Simulation summary

formula	symmetry	system	theory	remark	result
monoclinic ordered GeTe0.5S1.5	C2	[010] axis strained uniaxially by +0.5%	TASK	-	mean electron effective mass 1.06 electron masses
cubic CrSi	P213	[110] axis strained uniaxially by -4.5%	DFT (r2SCAN)	-	density of states within about 0.2 eV of the Fermi level 0.979 states/eV per atom; energy relative to the unstrained cell 27.72 meV/atom; uniaxial stress, positive in tension -16.50 GPa
cubic HgGeH6	Fm-3m	-	SevenNet-l3i5 (machine-learned potential)	-	volume 11.6 Å³ per atom
BaTeH6	C2	-	PET-MAD-S 1.6 (machine-learned potential)	without LO-TO splitting	highest zone-center phonon frequency 1811 cm⁻¹
rhombohedral Sr3Sb2O8	R-3m	-1% isotropic strain within the (0001) plane	DFT (PBEsol)	doubtful	hole mass (harmonic mean over directions) 2.131 m_e
Zr3PbC	Cmcm	-0.8% biaxial strain in the (010) plane	DFT (PBEsol)	-	volume 19.0 Å³ per atom
orthorhombic Pb6S2SeTe3	Pmmm	-	DFT (r2SCAN)	doubtful	hole mass (harmonic mean over directions) 0.104 m_e
cubic Ba3GaO	Pm-3m	-	MN12-SX	-	density of states within about 0.2 eV of the Fermi level 0.912 states/eV per atom
tetragonal LaRhSiP	P4/nmm	-	DFT (PBEsol)	-	lowest optical phonon at the zone centre (negative if imaginary) 68.63 cm⁻¹
orthorhombic Mg5Zn	Amm2	+3% isotropic strain within the (100) plane	HISS	-	density of states within about 0.2 eV of the Fermi level 0.311 states/eV per atom; energy relative to the unstrained cell 10.01 meV/atom; mean in-plane stress, positive in tension 2.380 GPa
tetragonal Ba2Pb4HfO8	I4/mmm	-	SevenNet-l3i5 (machine-learned potential)	-	formation energy -1.87 eV per atom
Pd5Ag2Cu2Sn3	Imm2	-	PET-OMat-S (machine-learned potential)	-	volume 16.7 Å³ per atom
tetragonal MgSc2Fe	P4/mmm	-	DFT (PBEsol)	doubtful: differences from other cells or methods may come from unequal k-meshes, smearings or other settings	shear modulus (Hill average) 35.07 GPa; Young's modulus (Hill average) 89.81 GPa; elastic constant C11 171.1 GPa; elastic constant C12 23.48 GPa; elastic constant C13 49.29 GPa; elastic constant C33 69.37 GPa
hexagonal Hf4MgC2As	P-6m2	[0001] axis strained uniaxially by -0.8%	SevenNet-l3i5 (machine-learned potential)	-	energy relative to the unstrained cell 0.317 meV/atom; uniaxial stress, positive in tension -0.736 GPa
monoclinic MnZn6Ga6	C2/m	-	TPSS	-	calculated band gap 0.00 eV
VReFe4	F-43m	-	vdW-DF2	-	density of states within about 0.2 eV of the Fermi level 1.657 states/eV per atom; spin polarisation near the Fermi level 5.81 %; largest spin moment on one atom 1.296 μB
C4H5NO4Te	P-1	-	r2SCAN+D3(BJ)	doubtful: it includes the strain energy of another functional's geometry	formation energy -0.38 eV per atom
trigonal V2TiSi2C5	P3m1	+1% biaxial strain in (0001), no Poisson relaxation	DFT-LDA	doubtful: the average over energy may be far from the value at the Fermi level itself, and can even change the other way	density of states within about 0.2 eV of the Fermi level 0.497 states/eV per atom
rhombohedral Bi	R-3m	-1.5% uniaxial strain along [11-20]	hybrid DFT (HSE06)	doubtful: the k-mesh, or the interpolation on it, may be too coarse	density of states within about 0.2 eV of the Fermi level 0.048 states/eV per atom
trigonal Bi2O3	P31c	-2.4% isotropic strain within the (0001) plane	DFT (r2SCAN)	-	energy relative to the unstrained cell 8.559 meV/atom; mean in-plane stress, positive in tension -3.494 GPa
Ag2C2N2SeS	Pm	-	DFT (PBEsol)	-	volume 23.0 Å³ per atom
monoclinic Y5ScNi2Zn4	C2/m	+3% biaxial strain in (001), no Poisson relaxation	PET-OMAD-S (machine-learned potential)	-	energy relative to the unstrained cell 16.96 meV/atom; mean in-plane stress, positive in tension 4.233 GPa
monoclinic Au2InGa4	C2/m	-	PET-MAD-S 1.6 (machine-learned potential)	-	formation energy -0.04 eV per atom
monoclinic Cd2SnSe3S	Cm	Cm-ordered, unlike-pair fraction 50%	hybrid DFT (HSE06)	-	volume 28.6 Å³ per atom